compound & space group & case & theory & result \\
\hline
intermetallic AuGa3 & Amm2, orthorhombic & biaxial ε_∥ = +1.5%, (001) plane & r2SCAN & mean density of states in a window of roughly ±0.2 eV centred on E_F 0.345 states/eV per atom \\
Al4Te2SeS & P3m1, trigonal & - & PET-OMat-S+D3(BJ) (machine-learned potential) & bulk modulus K 27 GPa \\
PbSiGe2 & P3m1 & -2% biaxial strain in the (11-20) plane & MACE-MPA-0 (machine-learned potential) & average volume per atom 26.1 Å³ per atom \\
lead zirconium niobium oxide (Pb2ZrNbO6) & Pmm2, orthorhombic & - & PBEsol & enthalpy of formation -2.26 eV per atom \\